Simulation summary

formula & system & functional & remark & result \\
\hline
amorphous SiO₂ after drying, with exposed, strained Si and a free OH coverage of 1.4 per nm² & full inhibitor layer of (dimethylamino)trimethylsilane (bound by SiMe3(NMe2) → SiC3H9* + C2H6N*, opening a bond of the surface), 0.7 molecules per nm² in a 1.45 nm² surface cell & r²SCAN+rVV10 & one more molecule would fit; one patch of a glass that a learned potential made; the slab has a lower form & slab E_HOMO (vacuum level = 0) -5.61 eV; conduction band minimum of the slab relative to vacuum -1.42 eV \\
Si(111), H-capped at every top Si atom, with I in place of 0.9 H per nm² & cell area 1.15 nm² & r²SCAN+rVV10 & this method missed its lab check on level shifts & vacuum-referenced valence-band maximum (VBM) of the slab -5.09 eV; conduction band minimum of the slab relative to vacuum -3.81 eV \\